{"compound": "BaRuPtO6", "space_group": "P312, no. 149", "method": "PBEsol+DMFT", "largest paramagnetic-state d-shell local moment at long times [Bohr magnetons]": 1.619, "largest equal-time local magnetic moment of any d shell [Bohr magnetons]": 2.193}
{"compound": "CoPd4Ni2Cu", "space_group": "P4mm", "system": "+2% biaxial strain in the (001) plane", "method": "PBEsol+DMFT", "largest paramagnetic-state d-shell local moment at long times [Bohr magnetons]": 1.877, "largest equal-time local magnetic moment of any d shell [Bohr magnetons]": 1.995}
{"compound": "NiAu3In", "space_group": "I4mm, no. 107", "system": "external pressure of 5 GPa", "method": "PBEsol+DMFT", "largest paramagnetic-state d-shell local moment at long times [Bohr magnetons]": 0.292, "largest equal-time local magnetic moment of any d shell [Bohr magnetons]": 0.998, "quasiparticle mass enhancement": 1.683}
{"compound": "Ca3V2O6", "space_group": "R-3c, no. 167", "method": "PBEsol+DMFT", "largest paramagnetic-state d-shell local moment at long times [Bohr magnetons]": 1.946, "largest equal-time local magnetic moment of any d shell [Bohr magnetons]": 2.209}